DFT results

With DFT-HSE06, we obtain for Be on Al's site next to Li on Al's site in wurtzite AlN (space group P63mc) (charge -1, spin 1, about C1 symmetry, nucleus: Al with 4 N at 1.87 to 1.91 Å, 4.64 Å from the atom with the most spin) (remark: the isotropic part lacks core polarization) an aluminum-27 A-tensor principal value closest to zero of -12.3 MHz, a ²⁷Al principal hyperfine constant A_ii (middle in magnitude) of -13.6 MHz and an aluminum-27 A-tensor principal value with the largest magnitude of -14.0 MHz.